At the r2SCAN with semicore states level, a Zn atom (bonded to 4 O at 1.92 to 2.11 Å) in a-In-Zn-O (cation ratio In:Zn = 1:5) (undefected host, quenched structure no. 5) (remark: such values missed their lab check; a learned potential made the glass) shows a ⁶⁷Zn C_Q of -24.9 MHz.